{"compound": "CsAu2In2", "space_group": "C2/m", "method": "r²SCAN", "r2SCAN electron-phonon resistivity at room temperature in the lowest-resistivity direction [μΩ-cm]": 28.03}